First-principles data

Formula	Case	Method	Remark	¹⁷O quadrupolar coupling constant C_Q [MHz]
a-InGaZnO4 cooled at a rate of 3 × 10¹² K/s	O atom (bonded to 2 Ga and 1 Zn at 1.83 to 1.99 Å), defect-free, quenched sample 3	HSE06 on r²SCAN geometries	such values missed their lab check; a learned potential made the glass	4.14